Computed values

Within DFT-r2SCAN, InCdLi<sub>2</sub> [F-43m] is found to have a density of 5.272 g/cm³, a mean distance to the nearest neighbour of 2.911 Å, a lattice constant a of 6.722 Å and a mean distance from the Cd site to its 8 nearest neighbours of 2.911 Å.
Pd<sub>2</sub>Te [P6<sub>3</sub>/mmc] was studied in r2SCAN-L, where its density of states within about 0.2 eV of the Fermi level equals 0.631 states/eV per atom.